## Cd₆S₂SeTe₃ (space group P3m1, no. 156), (101̄0) in-plane biaxial strain of -0.8%
Stillinger-Weber (force field) results
average volume per atom: 29.4 Å3/atom

## MnFe2Co (space group I4/mmm)
DFT-LDA results
remark: doubtful: the run may have ended in a false, metastable or unconverged electronic or spin state
density of states within about 0.2 eV of the Fermi energy: 1.742 states/eV per atom
mean Fermi speed: 2.713 10⁵ m/s
largest single-site spin moment (m_max): 0.000 μ_B